At the r2SCAN on r2SCAN+rVV10 geometries level, a surface Si atom (bonded to O and Si, and to 2 O of the adsorbate; 0.3 Å below the adsorbate-free surface's top heavy atom) beside reacted H2O2 (split into 2 × OH (on Si)) on dimerized Si(100) (2×1) fully covered by OH/H pairs, one per dimer, with the OH groups in line along one side of the row (adsorbed at an areal density of 0.85/nm²) (remark: other products may be lower) shows a Si Bader charge (ground state) of 2.40 e and a net Bader charge of the core-ionized silicon atom, core-hole charge included of 2.15 e. According to r2SCAN on r2SCAN+rVV10 geometries, a surface Si atom (bonded to O and 2 C, and to O of the adsorbate; 1.2 Å below the adsorbate-free surface's top heavy atom) beside reacted O2 (turned into CH3O2 (with CH3 from the slab, on Si)) on (101) face of alpha-cristobalite SiO2 with 2.4 O-bound trimethylsilyl groups and 2.4 OH groups per square nanometre (adsorbed at an areal density of 0.61/nm²) (remark: one of several forms of this termination; other products may be lower) has a Si Bader charge (ground state) of 3.00 e and a net Bader charge of the core-ionized silicon atom, core-hole charge included of 2.52 e. At the r²SCAN level, Ge on Si's site next to a vacancy of N in β-Si3N4 (P63/m) (charge +1, on the N site with 3 Si at 1.73 to 1.74 Å) (remark: the vacancy's electrons may be shared out unevenly) shows a net atomic charge from Bader analysis for one Si atom 2.1 Å from the center of the defect of 2.51 e, an average partial charge from Bader analysis of 3 nitrogen atoms 2.3 Å away from the defect center of -2.10 e, an average partial charge from Bader analysis of 2 nitrogen atoms 2.9 Å away from the defect center of -2.31 e, an average partial charge from Bader analysis of 2 nitrogen atoms 3.0 Å away from the defect center of -2.33 e, an average partial charge from Bader analysis of 2 silicon atoms 3.1 Å away from the defect center of 3.09 e and a net atomic charge from Bader analysis for one Si atom 3.2 Å from the center of the defect of 3.11 e.